At the HSE06 level, a substitutional Cu impurity at the Ga site in wurtzite gallium nitride (charge -1, spin 1/2, about Cs symmetry, nucleus: Ga with 4 N at 1.92 to 1.96 Å, 3.17 Å from the atom with the most spin, mean of 3 alike) (remark: the isotropic part lacks core polarization) shows an isotropic ⁶⁹Ga hyperfine coupling a of 15.3 MHz and an axial ⁶⁹Ga hyperfine coupling b (A∥ = a + 2b) of 2.10 MHz.